compound & symmetry & theory & result \\
\hline
Au4Sc5Zr & No. 123 & r2SCAN & unscreened intraband plasma energy 4.07 eV; smallest eigenvalue of the unscreened plasma frequency tensor 2.42 eV; lowest plasmon energy ħω_pl 12.35 eV; plasmonic quality factor −ε1/ε2 at 633 nm 0.47; solar absorptance αs (opaque) 40 %; visible transmittance T_vis at a film thickness of 10 nm 44 % \\
La6P3TeS2 & C2/m & r²SCAN+rVV10 & elastic stiffness constant C11 167 GPa; elastic stiffness constant C12 26.7 GPa; elastic stiffness constant C13 31.7 GPa; elastic stiffness constant C22 133 GPa; elastic stiffness constant C23 71.7 GPa; elastic stiffness constant C33 126 GPa \\
ScSnV & No. 129 & r2SCAN & size of the spin moment per vanadium atom with spin-orbit interaction included 1.95 μB \\
matlockite-type ClFSr & - & r2SCAN & n-type DOS effective mass 0.58 m_0; effective density of states at the conduction band edge at 300 K 1.1e+19 per cm³; splitting between the lowest and second-lowest conduction bands 0.52 eV; hole eff. mass 5.7 m_0; valence-band density-of-states effective mass 9.5 m_0; effective valence band density of states (300 K) 7.3e+20 per cm³ \\